When tetragonal GaIn2P3 (space group No. 119) (-1% (110) biaxial strain) is calculated with DFT-PBEsol, the a is 4.047 angstrom, the length of lattice vector c is 17.09 angstrom, the crystal density is 4.657 g cm⁻³, the mean distance to the closest neighbouring atom is 2.452 angstrom, the minimum distance from Ga to its nearest neighbors is 2.388 angstrom and the longest center-to-vertex distance in the Ga coordination polyhedron is 2.388 angstrom.
When trigonal Sn6Cu5Au (space group No. 164) is calculated with DFT-r2SCAN, the a is 4.177 angstrom, the length of lattice vector c is 15.35 angstrom, the crystal density is 8.784 g cm⁻³, the mean distance to the closest neighbouring atom is 2.617 angstrom, the minimum distance from Sn to its nearest neighbors is 2.701 angstrom and the longest center-to-vertex distance in the Sn coordination polyhedron is 2.826 angstrom.
When LaAl3C3 (space group P63/mmc) (-1.2% biaxial strain in the (0001) plane) is calculated with DFT-PBEsol, the a is 3.431 angstrom, the length of lattice vector c is 17.93 angstrom, the crystal density is 4.649 g cm⁻³, the mean distance to the closest neighbouring atom is 2.120 angstrom, the minimum distance from C to its nearest neighbors is 1.981 angstrom and the longest center-to-vertex distance in the C coordination polyhedron is 2.094 angstrom.
When LiGaVS4 (space group Imma) (+1% biaxial strain in the (100) plane) is calculated with DFT-PBEsol, the a is 6.639 angstrom, the lattice parameter b is 7.270 angstrom, the length of lattice vector c is 10.52 angstrom, the crystal density is 3.348 g cm⁻³, the mean distance to the closest neighbouring atom is 2.373 angstrom and the minimum distance from S to its nearest neighbors is 2.352 angstrom.
When orthorhombic LaSbN2I2 (space group No. 25) is calculated with PBE+D3(BJ), the a is 3.846 angstrom, the lattice parameter b is 4.182 angstrom, the length of lattice vector c is 9.936 angstrom, the crystal density is 5.636 g cm⁻³, the mean distance to the closest neighbouring atom is 2.518 angstrom and the minimum distance from Sb to its nearest neighbors is 2.150 angstrom.
We ran DFT-PBE on Zr2VRu3Si3 (space group Amm2) (-1.2% biaxial strain in the (001) plane) and found that its a is 3.628 angstrom, its lattice parameter b is 11.06 angstrom, its length of lattice vector c is 6.737 angstrom, its crystal density is 7.624 g cm⁻³, its mean distance to the closest neighbouring atom is 2.521 angstrom and its minimum distance from Ru to its nearest neighbors is 2.383 angstrom.
When trigonal CdSiCS (space group No. 156) (uniaxial [0001] strain of -1.5%) is calculated with DFT-PBEsol, the a is 3.344 angstrom, the length of lattice vector c is 6.312 angstrom, the crystal density is 5.013 g cm⁻³, the mean distance to the closest neighbouring atom is 2.074 angstrom, the minimum distance from C to its nearest neighbors is 1.981 angstrom and the longest center-to-vertex distance in the C coordination polyhedron is 2.176 angstrom.
We ran DFT-PBE on cubic Al2CoRu (space group No. 225) (uniaxial [111] strain of -1.6%) and found that its a is 5.853 angstrom, its crystal density is 7.089 g cm⁻³, its mean distance to the closest neighbouring atom is 2.497 angstrom, its minimum distance from Ru to its nearest neighbors is 2.508 angstrom, its longest center-to-vertex distance in the Ru coordination polyhedron is 2.543 angstrom and its average strain perpendicular to the loading direction is 0.376 %.
We ran DFT-r2SCAN on rhombohedral Nb6TaN7 (space group No. 148) (under 9 GPa) and found that its a is 8.246 angstrom, its length of lattice vector c is 7.474 angstrom, its crystal density is 9.468 g cm⁻³, its mean distance to the closest neighbouring atom is 2.128 angstrom, its minimum distance from Ta to its nearest neighbors is 2.105 angstrom and its longest center-to-vertex distance in the Ta coordination polyhedron is 2.105 angstrom.
We ran DFT-PBEsol on tetragonal NbZrPb2O6 (space group No. 123) (under 10 GPa) and found that its a is 4.023 angstrom, its length of lattice vector c is 8.054 angstrom, its crystal density is 8.848 g cm⁻³, its mean distance to the closest neighbouring atom is 2.163 angstrom, its minimum distance from Nb to its nearest neighbors is 1.969 angstrom and its longest center-to-vertex distance in the Nb coordination polyhedron is 2.011 angstrom.
When tetragonal CoLa2O4 (space group No. 139) (+1% (001) biaxial strain) is calculated with DFT-PBEsol, the a is 3.805 angstrom, the length of lattice vector c is 12.56 angstrom, the crystal density is 7.320 g cm⁻³, the mean distance to the closest neighbouring atom is 2.119 angstrom, the minimum distance from Co to its nearest neighbors is 1.902 angstrom and the longest center-to-vertex distance in the Co coordination polyhedron is 1.902 angstrom.
When orthorhombic Hg4SeTe2S (space group No. 39) (-0.75% (001) biaxial strain) is calculated with DFT-PBEsol, the a is 8.810 angstrom, the lattice parameter b is 8.785 angstrom, the length of lattice vector c is 12.65 angstrom, the crystal density is 7.928 g cm⁻³, the mean distance to the closest neighbouring atom is 2.644 angstrom and the minimum distance from Te to its nearest neighbors is 2.800 angstrom.